Simulation summary

formula  case  method  remark  result
amorphous HfSiO4  one Kr atom, at one cell's bottleneck, in a ring of 2 Hf, 5 Si and 7 O atoms, centred 2.26 Å from the nearest atom of the undisturbed glass, closest contact Kr to O 2.74 Å  r2SCAN on r2SCAN+rVV10 geometries  not checked against measurements; a learned potential made the glass  barrier to permeation (highest point of the easiest path through the glass, relative to the free gas) 2.20 eV; barrier to diffusion (highest point of the easiest path through the glass, relative to the lowest site) 2.28 eV
amorphous Si44O66 (SiOₓ, x = 1.5)  one H2O molecule, bottleneck geometry for a single cell: centre to nearest atom of the empty glass 2.29 Å, ring composition 7 Si and 5 O, shortest guest–glass separation H···O 1.67 Å  rev-vdW-DF2 on r2SCAN+rVV10 geometries  not checked against measurements; the glass is a bond-switching model  barrier to permeation (highest point of the easiest path through the glass, relative to the free gas) 0.37 eV; barrier to diffusion (highest point of the easiest path through the glass, relative to the lowest site) 0.95 eV
phosphosilicate glass (PSG) with P:Si = 1:8 (Si32P4O74 model)  one Ne atom, bottleneck of one cell, ring = 9 Si + 1 P + 10 O, d(bottleneck center–nearest atom) = 2.21 Å in the unperturbed host, guest–host d_min = 2.49 Å for Ne···O  r2SCAN+rVV10  not checked against measurements; the glass is a bond-switching model  barrier to permeation (highest point of the easiest path through the glass, relative to the free gas) 0.25 eV; barrier to diffusion (highest point of the easiest path through the glass, relative to the lowest site) 0.40 eV; zero-point correction to the barrier to permeation 0.03 eV
sp²-bonded a-BN  one Xe atom, at the diffusion-path bottleneck for a single cell, surrounding ring of 8 B and 8 N, nearest atom of the undisturbed glass 2.44 Å from the centre, closest gas–glass pair Xe–B at 2.63 Å  r2SCAN+rVV10  not checked against measurements; the glass is a bond-switching model  barrier to permeation (highest point of the easiest path through the glass, relative to the free gas) 3.39 eV; barrier to diffusion (highest point of the easiest path through the glass, relative to the lowest site) 3.04 eV; zero-point correction to the barrier to permeation 0.02 eV